Calculated properties

excess V atom in non-crystalline Ni55W45, geometry-optimized from the largest cavities, site average by RPBE on r2SCAN geometries (remark: the same calculation in r2SCAN missed its lab check; a learned potential made the glass; single hops understate the barrier to diffusion) → barrier of the easiest single hop 2.28 eV
excess Pd atom in non-crystalline W64B20N16, geometry-optimized from the largest cavities, site average by r²SCAN (remark: this method missed its lab check; a learned potential made the glass; other atoms move most in some hops; single hops understate the barrier to diffusion) → barrier of the easiest single hop 1.65 eV, solution energy at the easiest hop's saddle (against bulk Pd) 2.43 eV
an extra Li atom in amorphous Ti47N33O20, relaxed from the largest voids, mean over sites by RPBE on r2SCAN geometries (remark: the same calculation in r2SCAN missed its lab check; a learned potential made the glass; single hops understate the barrier to diffusion) → barrier of the easiest single hop 0.69 eV, solution energy at the easiest hop's saddle (against bulk Li) 0.16 eV
excess Pt atom in non-crystalline Zr41Si11N48, geometry-optimized from the largest cavities, site average by RPBE on r2SCAN geometries (remark: the same calculation in r2SCAN missed its lab check; a learned potential made the glass; single hops understate the barrier to diffusion) → barrier of the easiest single hop 0.95 eV, solution energy at the easiest hop's saddle (against bulk Pt) 0.50 eV
an extra Ag atom in amorphous W39Si23N38, relaxed from the largest voids, mean over sites by r²SCAN (remark: this method missed its lab check; a learned potential made the glass; some hops end in hardly any well; single hops understate the barrier to diffusion) → barrier of the easiest single hop 1.95 eV
excess Pd atom in non-crystalline Zr41Si11N48, geometry-optimized from the largest cavities, site average by r²SCAN (remark: this method missed its lab check; a learned potential made the glass; some hops end in hardly any well; some hops don't start from their lowest state; single hops understate the barrier to diffusion) → barrier of the easiest single hop 1.30 eV, solution energy at the easiest hop's saddle (against bulk Pd) 1.11 eV